Computed values

formula, system, method, result
transition state of the gas-phase ligand exchange Pt(acac)2 + BCl3 → Pt(acac)Cl + BCl2OC(CH3)(CHC(CH3)(O)), "singlet path, step 1 of 2; acac: acetylacetonate", ωB97X-D3(BJ), d(Pt–O) for the bond broken by the reaction 2.02 Å; platinum-oxygen bond order from Mayer analysis for the bond that the reaction breaks 0.58; d(B–Cl) for the bond broken by the reaction 1.87 Å; boron-chlorine bond order from Mayer analysis for the bond that the reaction breaks 0.96; Pt-Cl internuclear distance for the bond formed in going from reactants to products 2.73 Å; Pt–Cl Mayer BO (bond made in the reaction) 0.32
reactant complex of the gas-phase ligand exchange Pt(acac)2 + Al(CH3)2Cl → Pt(acac)Cl + Al(acac)(CH3)2, singlet; acac: acetylacetonate, ωB97X-D3(BJ), d(Pt–O) for the bond broken by the reaction 2.00 Å; platinum-oxygen bond order from Mayer analysis for the bond that the reaction breaks 1.00; d(Al–Cl) for the bond broken by the reaction 2.18 Å; aluminum-chlorine bond order from Mayer analysis for the bond that the reaction breaks 0.97; Pt-Cl internuclear distance for the bond formed in going from reactants to products 4.71 Å; Pt–Cl Mayer BO (bond made in the reaction) 0.00